With PBEsol, we obtain for wolframite-type scandium orthoniobate (uniaxial strain ∥ [001]: -2%) a strain energy per atom of 2.952 meV/atom and a uniaxial stress (tension positive) of -4.082 GPa.